Simulation summary

1. Sr2MgTeO6 (space group R-3): DFT-r2SCAN calculated density 5.65 g cm⁻³, E_coh 5.01 eV/atom
2. 2H-SiC (space group P63mc): DFT-r2SCAN calculated density 3.22 g cm⁻³, formation energy with respect to competing phases -295 meV atom⁻¹, E_coh 6.44 eV/atom; vs expt.: density 3.2 g/cm³ (2H wurtzite, single crystal, X-ray density, X-ray diffraction); SiC (phase not stated): cohesive energy 283 kcal/mol, or 6.14 eV per atom (heat of vaporization)
3. Nb2Pd intermetallic (space group No. 164): DFT-r2SCAN calculated density 9.53 g cm⁻³, formation energy with respect to competing phases 299 meV atom⁻¹, E_coh 5.60 eV/atom, total density of states (TDOS) at EF 1.49 per eV per atom
4. Cs2Pt3Pb2 intermetallic (space group No. 166): DFT-r2SCAN calculated density 9.59 g cm⁻³, E_coh 3.33 eV/atom, total density of states (TDOS) at EF 0.733 per eV per atom
5. ScOI (space group P21/c): r2SCAN+D4 calculated density 4.53 g cm⁻³, formation energy with respect to competing phases 7 meV atom⁻¹
6. IrSb2 (space group P21/c): DFT-r2SCAN calculated density 10.78 g cm⁻³, formation energy with respect to competing phases -76 meV atom⁻¹, E_coh 4.51 eV/atom; vs expt.: density 10.98 g/cm³ (300 K)
7. Yb3Rh3Ga8 (space group Immm): DFT-r2SCAN calculated density 9.25 g cm⁻³, formation energy with respect to competing phases 42 meV atom⁻¹, E_coh 3.92 eV/atom, total density of states (TDOS) at EF 0.72 per eV per atom
8. sodium magnesium phosphide Na2MgP (space group No. 129): DFT-PBEsol calculated density 1.69 g cm⁻³, total density of states (TDOS) at EF 0.14 per eV per atom